First-principles data

Task: estimate the r2SCAN result for Pd8TaTi5 in Pmmm.
Answer: shear modulus G 49 GPa and modulus of elasticity in tension 133 GPa

Task: estimate the r2SCAN result for Au2C2Ti3 in P63mc.
Answer: shear modulus G 79 GPa and modulus of elasticity in tension 205 GPa

Q: What does r2SCAN give for TaCo in Pm-3m?
A: The shear modulus G is 101 GPa and the modulus of elasticity in tension is 263 GPa.

Q: What does r2SCAN give for NiPt3Zn4 in I4/mmm?
A: The shear modulus G is 71 GPa and the modulus of elasticity in tension is 188 GPa.

Task: estimate the r²SCAN+rVV10 result for KSn2Sb2 in C2/m.
Answer: shear modulus G 18 GPa and modulus of elasticity in tension 45 GPa

Q: What does r2SCAN give for C3Hf4 in Pm-3m?
A: The shear modulus G is 154 GPa and the modulus of elasticity in tension is 373 GPa.

Q: What does r2SCAN give for HN2Th2 in P-3m1?
A: The shear modulus G is 21 GPa and the modulus of elasticity in tension is 59 GPa.

Task: estimate the r²SCAN+rVV10 result for Ag2GeMgSe4 in P-42m.
Answer: shear modulus G 13 GPa and modulus of elasticity in tension 37 GPa

Task: estimate the r²SCAN+rVV10 result for AsGa2InS4Zn in P1.
Answer: shear modulus G 27 GPa and modulus of elasticity in tension 68 GPa

Q: What does r2SCAN give for Be2GeN4Si in I-42m?
A: The shear modulus G is 174 GPa and the modulus of elasticity in tension is 417 GPa.

Q: What does r²SCAN+rVV10 give for Ca2LaAl3Sn2O12 in I41/acd?
A: The shear modulus G is 80 GPa and the modulus of elasticity in tension is 203 GPa.

Q: What does r2SCAN give for H4InNa in Cmcm?
A: The shear modulus G is 7 GPa and the modulus of elasticity in tension is 19 GPa.

Q: What does r2SCAN give for nickel monosilicide in P6/mmm?
A: The shear modulus G is 102 GPa and the modulus of elasticity in tension is 257 GPa.
Measurements on NiSi (Pnma) find a Young's modulus of 132 GPa (average in polycrystalline thin film).

Q: What does r²SCAN+rVV10 give for CdIn4S4Se4Zn in F-43m?
A: The shear modulus G is 25 GPa and the modulus of elasticity in tension is 66 GPa.

Q: What does r2SCAN give for Al3CoO6 in R-3?
A: The shear modulus G is 161 GPa and the modulus of elasticity in tension is 401 GPa.

Q: What does r2SCAN give for CuN3Zr2 in P63/mmc?
A: The shear modulus G is 54 GPa and the modulus of elasticity in tension is 148 GPa.